Relaxed structures from a DFT study of Al on Si's site at the C core of the Frank partial of vacancy type in SiC (P63mc)

They can include metastable forms and reference structures, such as a clean host or a free molecule. Learned potentials proposed many of the starting structures, and made any amorphous part.

The defect in the dipole's cell (AlC360Si359, charge -1), relaxed in r2SCAN:
720
Lattice="15.9459 -19.0004 0.0069 16.0182 19.0004 0.1043 0 0 12.3107" pbc="T T T"
Si 19.473 -8.434 0.048
Si 10.662 -5.572 0.022
C 21.252 -8.995 0.051
C 14.198 -6.488 0.051
C 19.482 -6.546 0.072
Si 15.982 -5.929 0.069
Si 21.236 -5.866 0.075
C 16.034 -4.059 0.106
C 21.254 -4 0.095
C 10.726 -3.711 0.079
Si 17.796 -3.438 0.111
Si 12.554 -3.339 0.109
C 8.99 2.863 0.118
Si 21.249 3.991 0.148
C 10.688 5.602 0.116
Si 7.115 5.746 0.066
C 16.01 5.929 0.124
C 21.276 5.851 0.107
Si 12.456 6.372 0.119
Si 17.77 6.571 0.116
C 7.125 7.656 0.064
C 12.467 8.251 0.097
C 17.767 8.462 0.092
Si 10.658 8.679 0.086
Si 15.991 9.078 0.091
C 10.662 10.561 0.065
C 17.876 -1.565 0.151
C 12.697 -1.512 0.189
Si 10.982 -0.875 0.234
Si 16.134 -0.936 0.162
Si 21.36 -0.914 0.151
C 16.129 0.93 0.195
Si 14.391 1.548 0.209
Si 19.541 1.551 0.224
C 14.295 3.409 0.163
C 19.494 3.421 0.157
Si 10.733 3.741 0.153
Si 16.032 4.055 0.154
C 11.047 0.916 0.295
C 21.278 0.916 0.305
Si 9.224 1.019 0.395
Si 6.359 0.223 1.212
C 4.492 -0.358 1.341
C 25.257 0.461 1.345
C 8 -3.32 1.424
C 2.624 -2.901 1.444
Si 4.46 -2.309 1.413
Si 0.79 0.323 1.422
C 16.781 -16.752 1.467
C 18.616 -14.199 1.518
C 13.232 -14.037 1.499
Si 15.031 -13.488 1.511
Si 20.405 -13.516 1.546
C 15.042 -11.57 1.542
C 9.73 -11.099 1.518
Si 13.286 -10.822 1.536
C 7.943 -8.391 1.504
Si 11.514 -8.147 1.54
C 6.165 -5.675 1.477
Si 7.974 -5.224 1.465
Si 24.229 -1.104 1.538
C 30.889 -0.306 1.535
Si 27.184 0.532 1.477
C 6.349 2.289 1.476
Si 2.666 2.876 1.466
C 20.399 -11.585 1.573
Si 18.607 -10.995 1.561
C 18.598 -9.095 1.581
C 13.268 -8.931 1.555
C 23.924 -8.748 1.6
Si 16.83 -8.456 1.577
Si 22.118 -8.306 1.595
C 16.846 -6.567 1.604
C 22.117 -6.437 1.61
C 11.525 -6.268 1.56
Si 18.61 -5.937 1.614
Si 13.342 -5.832 1.594
Si 23.865 -5.712 1.6
C 18.649 -4.064 1.643
C 13.407 -3.984 1.642
C 23.843 -3.891 1.597
Si 20.397 -3.405 1.642
Si 9.819 -3.015 1.614
Si 25.496 -2.978 1.592
C 29.105 -2.934 1.566
C 27.364 2.521 1.561
Si 29.187 3.026 1.573
Si 8.038 3.304 1.63
Si 23.878 3.801 1.577
C 8.028 5.218 1.617
C 23.932 5.647 1.588
Si 25.754 6.005 1.601
Si 9.775 6.094 1.646
Si 20.415 6.51 1.644
C 9.795 7.979 1.628
Si 7.981 8.373 1.605
C 15.122 8.421 1.635
C 20.417 8.391 1.622
Si 23.992 8.724 1.61
Si 13.328 8.939 1.631
Si 18.655 9.079 1.626
C 13.317 10.839 1.608
C 18.64 10.976 1.607
Si 11.509 11.296 1.602
Si 22.202 11.418 1.602
Si 16.857 11.634 1.604
C 11.493 13.212 1.589
C 16.838 13.555 1.583
Si 13.215 14.087 1.581
Si 18.639 14.175 1.575
Si 14.968 16.754 1.554
Si 15.186 -3.418 1.652
C 15.281 -1.554 1.699
C 20.493 -1.544 1.684
Si 13.552 -0.917 1.725
Si 18.733 -0.937 1.694
Si 16.961 1.561 1.733
C 11.681 3.319 1.705
C 16.897 3.438 1.696
C 22.093 3.359 1.691
Si 13.41 3.987 1.697
Si 18.642 4.056 1.692
C 13.372 5.839 1.663
C 18.641 5.931 1.659
Si 15.125 6.535 1.659
C 9.954 -1.182 1.804
C 13.572 0.926 1.758
C 18.699 0.927 1.752
Si 11.829 1.503 1.808
Si 22.168 1.514 1.883
C 8.768 -0.07 2.046
C 7.283 -0.559 2.608
Si 24.478 1.275 2.832
Si 7.184 -2.514 2.906
Si 3.569 0.303 2.914
C 14.039 -16.691 3.003
Si 15.873 -16.098 3.011
C 15.912 -14.172 3.045
Si 12.381 -13.297 3.043
Si 8.846 -7.848 3.042
C 8.835 -5.952 3.022
Si 5.315 -4.945 3.008
C 5.344 -3.003 2.969
C 1.716 -0.324 2.951
C 28.055 -0.27 3.039
C 3.586 2.238 2.997
Si 5.405 2.908 3.023
Si 17.712 -13.556 3.06
C 17.716 -11.636 3.092
C 12.383 -11.384 3.07
Si 15.942 -10.969 3.086
Si 21.263 -10.884 3.12
Si 10.636 -10.568 3.061
C 15.937 -9.074 3.109
C 21.252 -8.995 3.129
C 10.601 -8.679 3.072
Si 14.179 -8.366 3.101
Si 19.473 -8.434 3.126
Si 24.797 -8.042 3.14
C 14.2 -6.489 3.129
C 19.482 -6.546 3.15
C 24.798 -6.171 3.138
Si 15.984 -5.929 3.147
Si 10.663 -5.572 3.097
Si 26.52 -5.27 3.134
C 10.714 -3.709 3.149
Si 22.991 -3.317 3.136
C 26.49 -3.34 3.128
Si 28.155 -2.334 3.099
C 23.156 -1.421 3.11
Si 29.959 0.356 3.071
C 24.698 3.093 3.095
Si 26.543 3.326 3.111
C 5.38 4.875 3.077
C 26.601 5.247 3.135
Si 7.116 5.746 3.142
Si 23.074 6.33 3.14
C 7.125 7.655 3.141
C 23.075 8.202 3.147
C 10.661 10.561 3.143
C 21.303 10.847 3.144
C 15.972 10.981 3.147
Si 14.173 11.551 3.142
Si 19.538 11.589 3.142
C 14.144 13.493 3.122
C 19.527 13.507 3.12
Si 15.928 14.188 3.118
C 15.899 16.117 3.095
Si 17.728 16.75 3.084
Si 21.236 -5.866 3.152
C 16.037 -4.059 3.183
C 21.254 -3.999 3.173
Si 17.797 -3.438 3.189
Si 12.552 -3.338 3.184
C 17.876 -1.565 3.229
Si 16.135 -0.936 3.24
Si 21.36 -0.914 3.229
C 8.99 2.863 3.196
C 14.296 3.409 3.241
C 19.494 3.421 3.235
Si 10.734 3.741 3.231
Si 21.249 3.991 3.225
Si 16.033 4.056 3.232
C 10.688 5.602 3.193
C 16.011 5.929 3.202
C 21.275 5.85 3.185
Si 12.456 6.372 3.197
Si 17.77 6.572 3.194
C 12.467 8.251 3.175
C 17.767 8.463 3.169
Si 10.658 8.679 3.164
Si 21.321 8.959 3.157
Si 15.991 9.078 3.169
C 12.695 -1.512 3.266
Si 10.981 -0.873 3.315
C 16.129 0.93 3.272
Si 14.392 1.549 3.286
Si 19.541 1.551 3.301
C 11.046 0.917 3.373
C 21.278 0.915 3.383
Si 9.224 1.02 3.477
Si 6.357 0.225 4.301
C 4.49 -0.357 4.421
C 25.256 0.461 4.423
C 16.78 -16.752 4.544
Si 7.973 -5.221 4.543
C 7.998 -3.315 4.478
C 2.624 -2.901 4.521
Si 4.46 -2.308 4.501
Si 0.788 0.323 4.5
Si 2.664 2.877 4.543
C 18.616 -14.198 4.594
C 13.232 -14.037 4.577
Si 15.031 -13.488 4.589
Si 20.404 -13.513 4.621
C 15.042 -11.57 4.619
C 20.399 -11.583 4.649
C 9.73 -11.099 4.596
Si 18.606 -10.995 4.638
Si 13.286 -10.822 4.614
C 13.267 -8.931 4.633
C 7.944 -8.39 4.579
Si 11.514 -8.146 4.617
C 11.525 -6.267 4.635
C 6.165 -5.674 4.555
C 29.105 -2.934 4.642
Si 24.229 -1.104 4.616
C 30.888 -0.306 4.612
Si 27.184 0.532 4.555
C 6.347 2.292 4.554
C 27.364 2.521 4.639
Si 14.968 16.754 4.63
C 18.598 -9.095 4.658
C 23.924 -8.748 4.678
Si 16.83 -8.456 4.655
Si 22.118 -8.306 4.673
C 16.846 -6.567 4.683
C 22.117 -6.437 4.688
Si 18.61 -5.937 4.692
Si 13.342 -5.831 4.67
Si 23.865 -5.712 4.678
C 18.649 -4.064 4.721
C 13.408 -3.983 4.715
C 23.843 -3.891 4.675
Si 15.187 -3.418 4.727
Si 20.398 -3.405 4.72
Si 9.817 -3.013 4.692
Si 25.496 -2.978 4.67
Si 29.187 3.026 4.651
Si 8.038 3.306 4.708
Si 23.878 3.801 4.655
C 8.028 5.22 4.694
C 23.932 5.646 4.666
C 13.372 5.84 4.741
C 18.641 5.931 4.736
Si 25.754 6.005 4.679
Si 9.775 6.094 4.724
Si 15.125 6.535 4.736
Si 20.415 6.51 4.722
C 9.796 7.98 4.705
Si 7.981 8.373 4.682
C 15.122 8.421 4.712
C 20.417 8.391 4.7
Si 23.992 8.725 4.686
Si 13.328 8.939 4.709
Si 18.655 9.079 4.703
C 13.317 10.839 4.685
C 18.64 10.976 4.684
Si 11.509 11.296 4.679
Si 22.202 11.419 4.681
Si 16.857 11.634 4.682
C 11.493 13.212 4.666
C 16.838 13.555 4.66
Si 13.215 14.087 4.658
Si 18.639 14.175 4.655
C 15.281 -1.554 4.776
C 20.493 -1.544 4.762
Si 13.551 -0.917 4.803
Si 18.733 -0.937 4.772
C 13.573 0.926 4.834
C 18.699 0.927 4.83
Si 16.96 1.561 4.811
C 11.682 3.32 4.782
C 16.897 3.438 4.774
C 22.093 3.359 4.768
Si 13.41 3.987 4.775
Si 18.642 4.056 4.769
C 9.953 -1.18 4.882
Si 11.831 1.504 4.886
Si 22.168 1.514 4.961
C 8.767 -0.065 5.124
C 7.283 -0.557 5.69
Si 24.478 1.276 5.909
C 5.344 -3.003 6.048
Si 7.193 -2.524 5.994
C 1.712 -0.324 6.027
Si 3.565 0.303 5.994
C 14.039 -16.691 6.08
Si 15.874 -16.098 6.089
C 15.912 -14.172 6.123
Si 17.713 -13.556 6.138
Si 12.382 -13.297 6.121
C 12.384 -11.384 6.148
Si 10.637 -10.567 6.138
C 10.602 -8.68 6.149
Si 8.848 -7.848 6.117
C 8.838 -5.961 6.093
Si 5.315 -4.942 6.09
C 28.056 -0.27 6.116
Si 29.959 0.355 6.149
C 3.583 2.241 6.073
Si 5.4 2.921 6.098
C 17.717 -11.635 6.17
Si 15.942 -10.969 6.164
Si 21.263 -10.884 6.198
C 15.936 -9.074 6.186
C 21.252 -8.995 6.206
Si 14.178 -8.365 6.179
Si 19.473 -8.434 6.204
Si 24.797 -8.042 6.218
C 14.199 -6.488 6.207
C 19.482 -6.546 6.228
C 24.799 -6.171 6.216
Si 15.982 -5.929 6.225
Si 21.236 -5.866 6.23
Si 10.662 -5.569 6.173
Si 26.52 -5.27 6.212
C 10.727 -3.708 6.218
Si 22.991 -3.317 6.214
C 26.491 -3.34 6.205
Si 28.156 -2.334 6.177
C 23.156 -1.421 6.188
C 24.698 3.093 6.172
Si 26.543 3.326 6.188
C 5.377 4.884 6.151
C 26.601 5.248 6.213
Si 7.115 5.748 6.219
Si 23.074 6.332 6.217
C 7.125 7.657 6.218
C 23.076 8.204 6.224
C 17.767 8.462 6.246
Si 10.658 8.679 6.242
Si 21.321 8.96 6.234
Si 15.991 9.078 6.246
C 10.662 10.561 6.22
C 21.303 10.847 6.222
C 15.972 10.98 6.224
Si 14.173 11.551 6.22
Si 19.538 11.589 6.22
C 14.143 13.492 6.199
C 19.525 13.507 6.198
Si 15.926 14.188 6.195
C 15.894 16.117 6.17
Si 17.721 16.749 6.16
C 16.035 -4.059 6.261
C 21.254 -4 6.25
Si 17.796 -3.438 6.267
Si 12.554 -3.337 6.257
C 17.876 -1.565 6.307
C 12.695 -1.511 6.343
Si 16.134 -0.936 6.318
Si 21.36 -0.914 6.307
C 16.129 0.93 6.35
C 8.992 2.869 6.272
C 14.295 3.409 6.319
C 19.494 3.421 6.313
Si 10.734 3.743 6.309
Si 21.249 3.991 6.303
Si 16.032 4.055 6.309
C 10.689 5.604 6.271
C 16.01 5.929 6.279
C 21.276 5.851 6.262
Si 12.457 6.372 6.275
Si 17.77 6.571 6.271
C 12.467 8.252 6.252
Si 10.979 -0.873 6.395
C 11.051 0.918 6.447
Si 14.391 1.548 6.364
Si 19.541 1.551 6.379
C 21.278 0.916 6.461
Si 9.229 1.028 6.556
Si 6.345 0.26 7.376
C 8.03 -3.346 7.5
C 4.484 -0.354 7.497
C 25.257 0.46 7.501
C 16.781 -16.752 7.622
C 6.162 -5.673 7.633
Si 7.972 -5.208 7.609
C 2.609 -2.901 7.591
Si 4.452 -2.317 7.589
Si 0.789 0.322 7.578
Si 27.184 0.532 7.633
C 6.339 2.317 7.62
Si 2.665 2.877 7.622
C 18.616 -14.198 7.673
C 13.232 -14.037 7.655
Si 15.031 -13.488 7.667
Si 20.405 -13.514 7.7
C 15.042 -11.57 7.697
C 20.4 -11.584 7.728
C 9.73 -11.098 7.674
Si 18.607 -10.995 7.716
Si 13.285 -10.821 7.691
C 18.598 -9.095 7.736
C 13.267 -8.931 7.71
Si 16.829 -8.456 7.732
C 7.945 -8.387 7.657
Si 11.513 -8.145 7.695
C 11.522 -6.265 7.713
Si 13.339 -5.831 7.748
Si 25.497 -2.978 7.747
C 29.105 -2.934 7.721
Si 24.229 -1.104 7.694
C 30.888 -0.307 7.69
C 27.364 2.521 7.717
Si 29.187 3.026 7.729
Si 23.878 3.801 7.733
C 23.932 5.647 7.744
C 11.493 13.212 7.744
C 16.835 13.554 7.737
Si 13.215 14.087 7.735
Si 18.635 14.175 7.733
Si 14.968 16.753 7.708
C 23.924 -8.747 7.755
Si 22.117 -8.306 7.751
C 16.845 -6.567 7.76
C 22.118 -6.437 7.766
Si 18.61 -5.937 7.77
Si 23.865 -5.712 7.756
C 18.648 -4.064 7.799
C 13.403 -3.983 7.795
C 23.843 -3.892 7.753
Si 15.183 -3.418 7.806
Si 20.397 -3.405 7.798
Si 9.804 -3.015 7.756
C 20.493 -1.544 7.84
Si 8.034 3.309 7.782
C 22.093 3.359 7.846
Si 18.642 4.056 7.847
C 8.028 5.223 7.771
C 13.372 5.839 7.818
C 18.641 5.931 7.814
Si 25.753 6.006 7.756
Si 9.775 6.095 7.801
Si 15.125 6.535 7.814
Si 20.415 6.51 7.799
C 9.796 7.98 7.783
Si 7.981 8.373 7.76
C 15.122 8.421 7.79
C 20.416 8.39 7.777
Si 23.993 8.728 7.764
Si 13.328 8.939 7.787
Si 18.654 9.078 7.78
C 13.317 10.839 7.763
C 18.639 10.973 7.761
Si 11.509 11.296 7.757
Si 22.201 11.425 7.759
Si 16.857 11.633 7.759
C 15.281 -1.554 7.854
Si 13.55 -0.917 7.881
Si 18.733 -0.937 7.85
C 13.572 0.926 7.913
C 18.699 0.927 7.908
Si 16.96 1.561 7.888
C 11.68 3.32 7.861
C 16.897 3.438 7.852
Si 13.409 3.987 7.853
C 9.945 -1.176 7.957
Si 11.829 1.503 7.965
Si 22.168 1.514 8.039
C 8.766 -0.029 8.187
C 7.276 -0.441 8.765
Si 24.478 1.276 8.987
C 5.263 -3.026 9.127
Al 7.188 -2.48 9.077
C 1.714 -0.325 9.107
Si 3.569 0.303 9.07
C 14.039 -16.692 9.158
Si 15.874 -16.099 9.167
C 15.912 -14.172 9.201
Si 17.713 -13.556 9.216
Si 12.382 -13.296 9.198
C 17.717 -11.635 9.248
C 12.383 -11.384 9.225
Si 15.942 -10.969 9.242
Si 10.636 -10.566 9.216
C 10.601 -8.678 9.227
Si 8.845 -7.841 9.196
C 8.833 -5.95 9.175
Si 5.302 -4.928 9.163
C 28.056 -0.27 9.194
Si 29.959 0.355 9.227
C 3.585 2.241 9.152
Si 5.405 2.916 9.179
C 24.698 3.093 9.25
C 5.379 4.88 9.233
Si 17.723 16.747 9.239
Si 21.263 -10.884 9.276
C 15.936 -9.073 9.264
C 21.252 -8.995 9.284
Si 14.178 -8.365 9.257
Si 19.473 -8.434 9.282
Si 24.797 -8.042 9.296
C 14.198 -6.488 9.284
C 19.481 -6.546 9.305
C 24.799 -6.171 9.294
Si 15.982 -5.929 9.302
Si 21.236 -5.866 9.308
Si 10.657 -5.567 9.251
Si 26.52 -5.27 9.29
C 16.034 -4.059 9.339
C 21.254 -4 9.328
C 10.712 -3.706 9.3
Si 17.795 -3.438 9.344
Si 12.545 -3.337 9.337
Si 22.991 -3.317 9.291
C 26.491 -3.34 9.283
Si 28.156 -2.335 9.255
C 23.156 -1.421 9.265
Si 26.543 3.326 9.266
C 26.601 5.248 9.29
C 10.688 5.603 9.349
Si 7.116 5.747 9.298
C 21.276 5.851 9.34
Si 23.074 6.332 9.295
Si 17.77 6.571 9.349
C 7.125 7.656 9.297
C 23.076 8.204 9.301
C 12.467 8.251 9.33
C 17.767 8.462 9.324
Si 10.658 8.679 9.319
Si 21.321 8.96 9.311
Si 15.991 9.078 9.324
C 10.662 10.561 9.298
C 21.302 10.846 9.299
C 15.972 10.98 9.302
Si 14.173 11.551 9.298
Si 19.534 11.587 9.297
C 14.143 13.492 9.278
C 19.516 13.494 9.275
Si 15.926 14.187 9.273
C 15.895 16.116 9.251
C 17.876 -1.565 9.384
C 12.693 -1.511 9.42
Si 16.134 -0.936 9.395
Si 21.36 -0.914 9.384
C 16.129 0.93 9.428
Si 14.39 1.548 9.442
C 8.986 2.868 9.351
C 14.295 3.409 9.396
C 19.494 3.421 9.39
Si 10.731 3.741 9.387
Si 21.249 3.991 9.381
Si 16.032 4.055 9.387
C 16.01 5.929 9.357
Si 12.456 6.372 9.352
Si 10.975 -0.874 9.467
C 11.047 0.918 9.53
C 21.278 0.916 9.538
Si 19.541 1.551 9.457
Si 9.222 1.026 9.627
Si 6.375 0.236 10.429
Si 4.448 -2.317 10.638
C 4.495 -0.356 10.572
C 25.257 0.461 10.579
C 16.781 -16.753 10.7
C 13.232 -14.038 10.732
Si 15.031 -13.488 10.744
C 7.945 -8.387 10.736
C 6.163 -5.675 10.708
Si 7.977 -5.222 10.71
C 8.038 -3.366 10.715
C 2.608 -2.901 10.685
Si 0.79 0.322 10.655
Si 27.184 0.532 10.711
C 6.346 2.303 10.715
Si 2.666 2.877 10.699
C 18.616 -14.198 10.751
Si 20.405 -13.515 10.779
C 15.042 -11.57 10.775
C 20.4 -11.584 10.806
C 9.73 -11.098 10.751
Si 18.607 -10.995 10.794
Si 13.285 -10.821 10.769
C 18.598 -9.095 10.814
C 13.267 -8.93 10.788
C 23.924 -8.748 10.833
Si 16.829 -8.456 10.81
Si 22.118 -8.306 10.828
Si 11.513 -8.145 10.772
C 16.845 -6.567 10.837
C 22.118 -6.437 10.843
C 11.522 -6.265 10.791
Si 18.61 -5.937 10.847
Si 13.338 -5.831 10.825
Si 23.865 -5.712 10.833
C 23.843 -3.892 10.831
Si 25.497 -2.978 10.825
C 29.105 -2.934 10.799
Si 24.229 -1.104 10.771
C 30.889 -0.307 10.769
C 27.364 2.521 10.794
Si 29.187 3.026 10.806
Si 23.878 3.802 10.81
C 23.932 5.647 10.821
Si 25.753 6.006 10.834
Si 7.981 8.373 10.838
Si 23.993 8.728 10.841
C 13.317 10.839 10.841
C 18.638 10.973 10.841
Si 11.509 11.296 10.835
Si 22.201 11.423 10.834
Si 16.857 11.633 10.837
C 11.493 13.212 10.822
C 16.835 13.553 10.817
Si 13.215 14.087 10.813
Si 18.635 14.174 10.807
Si 14.968 16.753 10.787
C 18.648 -4.064 10.876
C 13.401 -3.982 10.872
Si 15.183 -3.418 10.883
Si 20.397 -3.405 10.875
Si 9.817 -3.024 10.857
C 15.28 -1.554 10.932
C 20.493 -1.544 10.917
Si 18.733 -0.937 10.928
Si 8.033 3.308 10.864
C 11.68 3.319 10.938
C 16.897 3.438 10.93
C 22.093 3.359 10.924
Si 13.409 3.987 10.93
Si 18.642 4.056 10.925
C 8.028 5.221 10.851
C 13.371 5.839 10.896
C 18.641 5.931 10.892
Si 9.775 6.095 10.879
Si 15.125 6.535 10.892
Si 20.415 6.51 10.877
C 9.796 7.98 10.861
C 15.122 8.421 10.868
C 20.417 8.391 10.855
Si 13.328 8.939 10.864
Si 18.654 9.078 10.859
C 9.958 -1.185 11.036
Si 13.55 -0.917 10.957
C 13.572 0.925 10.991
C 18.699 0.927 10.986
Si 11.83 1.503 11.041
Si 16.96 1.561 10.966
Si 22.168 1.515 11.116
C 8.773 -0.074 11.277
C 7.286 -0.563 11.833
Si 7.194 -2.531 12.133
Si 3.573 0.302 12.141
Si 24.478 1.276 12.064
C 14.039 -16.691 12.236
Si 15.874 -16.099 12.244
Si 5.315 -4.945 12.236
C 5.345 -3.006 12.199
C 1.716 -0.324 12.185
C 3.586 2.239 12.23
C 15.912 -14.172 12.278
Si 17.713 -13.556 12.293
Si 12.382 -13.297 12.276
C 17.716 -11.636 12.325
C 12.384 -11.384 12.303
Si 15.942 -10.969 12.319
Si 10.637 -10.568 12.293
C 15.936 -9.074 12.342
C 10.603 -8.681 12.305
Si 14.178 -8.365 12.334
Si 8.848 -7.851 12.278
C 8.839 -5.966 12.263
Si 28.156 -2.334 12.333
C 23.156 -1.421 12.343
C 28.056 -0.27 12.272
Si 29.959 0.355 12.304
Si 5.405 2.912 12.256
C 24.698 3.093 12.327
Si 26.543 3.326 12.344
C 5.38 4.878 12.313
C 15.894 16.117 12.331
Si 17.721 16.749 12.318
Si 21.263 -10.884 12.354
Si 24.797 -8.042 12.373
C 24.799 -6.171 12.371
Si 26.52 -5.27 12.367
Si 22.991 -3.317 12.369
C 26.491 -3.34 12.361
C 26.601 5.247 12.368
Si 23.074 6.332 12.372
C 23.076 8.204 12.379
Si 21.321 8.959 12.389
C 21.303 10.846 12.377
C 15.972 10.98 12.381
Si 14.173 11.551 12.376
Si 19.538 11.589 12.374
C 14.143 13.492 12.356
C 19.526 13.506 12.352
Si 15.926 14.188 12.351
